Calculated properties

When a fluorine–vacancy defect pair (F_O–V_Ga) in beta-gallia [C2/m] (charge -1, spin 1/2, on the Ga site with 4 O at a mean 1.84 Å and the O site with 3 Ga at a mean 1.91 Å, about Cs symmetry) is calculated with HSE06, the net spin magnetization summed over all F sites is 0.00 electrons, the net spin magnetization summed over all Ga sites is -0.02 electrons and the net spin magnetization summed over all O sites is 1.02 electrons.
When a fluorine–phosphorus defect pair (F_O–P_Si) in alpha-quartz silicon dioxide [P3221] (charge +1, spin 1/2, about C1 symmetry) is calculated with PBEsol on HSE06 geometries (remark: this charge is never the stable one), the net spin magnetization summed over all F sites is 0.00 electrons, the net spin magnetization summed over all O sites is 0.45 electrons, the net spin magnetization summed over all P sites is 0.53 electrons and the net spin magnetization summed over all Si sites is 0.01 electrons.